1. Ti5Cu3 (P-4m2): r²SCAN net magnetic moment 0.29 μB per atom
2. LiAgAl2S4 (I-4): HSE density 2.992 g/cm³, mean distance to the nearest neighbour 2.322 Å, lattice constant a 5.659 Å, lattice constant c 10.29 Å, mean distance from the S site to its 4 nearest neighbours 2.386 Å
3. Cs2AlF5 (P4/mmm): PBEsol+D3(BJ) formation energy -3.28 eV per atom
4. ilmenite-type MgTiO3, +3% biaxial strain in the (11-20) plane: GGA-PBEsol static dielectric constant 21.1 [experiment: unstrained MgTiO3 (R-3): static permittivity = 17]
5. Zr6Ti4AgPd (I4/mmm): HISS density of states within about 0.4 eV of the Fermi level 0.738 states/eV per atom
6. Ni3In2Sb (P6/mmm): MACE-MPA-0 (machine-learned potential) bulk modulus 102 GPa
7. BaCaSb2N2 (P-4m2): r²SCAN volume 22.0 Å³ per atom
8. Cd2GeTe4 (I-4): optB88-vdW (remark: doubtful: the gap is so narrow that the bands may be inverted) hole mass (harmonic mean over directions) 0.106 m_e
9. KCuCl2 (R-3m), +2% biaxial strain in the (0001) plane, other dimensions held: B1WC calculated band gap 4.76 eV
10. TaW (Fd-3m): r²SCAN elastic constant C44 69.00 GPa, Poisson's ratio (Hill average) 0.363, longitudinal speed of sound in a polycrystal 4.495 km/s, transverse speed of sound in a polycrystal 2.084 km/s, elastic Debye temperature 272.8 K
11. Mg3ZnS4 (P-43m): r²SCAN volume 21.9 Å³ per atom
12. RbN3 (R-3m): mBJ (remark: doubtful) mean electron effective mass 1.44 electron masses
13. PdPtAgZn (I4/mmm): N12 formation energy -0.35 eV per atom
14. BeCdSe2 (Cm), at 1.5 GPa: HSE12 calculated smallest direct gap 2.840 eV
15. Mg5PdSn (P4/mmm): revTPSS density of states within about 0.2 eV of the Fermi level 0.277 states/eV per atom
16. WRh2Cu (Pmmm): SOGGA11 density of states within about 0.2 eV of the Fermi level 0.535 states/eV per atom, mean Fermi velocity 5.861 10⁵ m/s, Drude plasma energy (mean over directions) 6.109 eV, resistivity times mean free path, ρλ (mean over directions) 8.354 10⁻¹⁶ Ω m²